Computed values

When the orthorhombic Y₃Ge₅(001)/cubic BAs(110) interface is calculated with r2SCAN+rVV10 (remark: this method failed a lab check: work of separation), the work of separation is 1.44 J/m². When the cubic GaAs(110)/tetragonal InGaP₂(100) [zincblende (110)] interface, lattice match 3 is calculated with r2SCAN+rVV10, the work of separation is 1.03 J/m², the shortest distance across is 2.34 Å and the interface dipole is -0.19 eV.